Computed values

According to PBEsol, the (100) surface of YNiAl2 (space group Cmmm) (6.2 Å film) has a WF of 4.14 eV.

According to r2SCAN+rVV10, the (010) facet of Mg1 Ni2 Zr1 (space group Amm2) (film 8.4 angstroms in thickness) has a WF of 3.79 eV.

At the PBEsol level, Al5 Ni1 Pt2 Ru2 (space group P4/mmm) shows a density of states within about 0.4 eV of the Fermi energy of 0.416 states/eV per atom.

At the PET-OMAD-S (machine-learned potential) level, Ba3Sr3Mg2 (space group Immm) shows a softest optical mode frequency at q = 0 (negative if unstable) of 49.11 1/cm.

At the HSE06@PBE level, ZnTe (space group F-43m) shows a calculated Eg (direct) of 2.102 eV. When ZnTe (F-43m) is measured, the band gap is 2.26 eV (298 K).

At the LDA level, the (010) facet of copper indium sulfide (space group Pna21) (film 3.9 angstroms in thickness) shows a VBM depth below vacuum of 5.45 eV. In experiments on CuInS2 (I-42d), the ionisation energy is 5.05 eV.

At the HSE06 level, Ag3 In2 Sc1 (space group P4/mmm) shows a calculated VBM–CBM gap of 0.00 eV.

At the r2SCAN+D3(BJ)-ATM level, La5 Lu3 O28 Si8 (space group P1) (remark: doubtful: it includes the strain energy of another functional's geometry) shows an E_mix (ref. Lu2Si2O7 and La2Si2O7, both P43212) of 19.91 meV/atom.